Crystal & Space group & Case & Method & Remark & Result \\
\hline
ZrPt2S2Se4 & Cm & - & optB88-vdW & - & electron effective mass 0.41 m_e \\
rutile-type IrO2(100) & - & 4.5 Å thick & PBEsol & - & surface energy 2.1 J/m2 \\
trigonal Zr3AlCN & P-3m1 & Zr-site Sn (next to 3 C), 1 in every 18 substituted & PET-MAD-S 1.6 (machine-learned potential) & - & substitution energy 3.1 eV \\
NbSn2Se2S4 & C2/m & - & rVV10 & - & volume 24 Å³/atom \\
InGeTe3 & P21/m & - & r²SCAN & - & lowest optical phonon at the zone centre (negative if imaginary) 16.47 cm⁻¹ \\
anti-ThCr2Si2-type La2BiO2 & - & Bi-site Sr, 1 in every 5 substituted & SG4 & - & density of states within about 0.4 eV of the Fermi level 0.100 states/eV per atom \\
orthorhombic Pb2SnS3(010) & Pmmn & 18.6 Å thick & HSE06 & - & calculated band gap 1.6 eV \\
monoclinic CdZn4S5 & Cm & neutral H interstitial defect, relative to the pure elements, supercell of 30 atoms & PET-OMat-S (machine-learned potential) & - & formation energy 1.5 eV \\
2H-NbS2 & - & S-site Se, 1 in every 16 substituted & GFN1-xTB (tight binding) & doubtful: it relaxed to a cell whose proportions differ from the given one's by over 8% & density of states within about 0.4 eV of the Fermi level 1.009 states/eV per atom \\
LiMnBO3 & P-6 & Pd substituting for Li, 1 in 6 & r²SCAN+rVV10 & not the ground state & net spin moment of the cell 31 μB; largest spin moment on one atom 4.295 μB \\
SrMg2PtIn & I4mm & neutral Mg-on-Pt antisite, 25-atom cell, from the pure elements & WC & doubtful: it includes the strain energy of another functional's geometry & formation energy 2.1 eV \\
hexagonal YPdSn & P-62m & - & HSE12s & - & density of states within about 0.4 eV of the Fermi level 0.327 states/eV per atom; shear modulus (Hill average) 46.95 GPa; Young's modulus (Hill average) 122.0 GPa; elastic constant C11 165.3 GPa; elastic constant C12 57.55 GPa; elastic constant C13 85.41 GPa \\
SrTe3 & P-421m & (100) surface, 15.5 Å film & PBEsol & - & ionization potential 5.0 eV \\
cubic Rb2ZrBr6(111) & Fm-3m & 12.3 Å thick & HSE06 & - & calculated band gap 4.0 eV \\
tetragonal CoSn2 & I4/mcm & Co-site Ga, 1 in every 8 substituted & r²SCAN & - & lattice constant a 6.399 Å; lattice constant c 5.498 Å; mean distance from the doped site to its 10 nearest neighbours 2.804 Å; change in volume per atom 4.139 % \\
monoclinic As4S3Te3 & Cm & - & LDA & - & calculated smallest direct gap 0.533 eV \\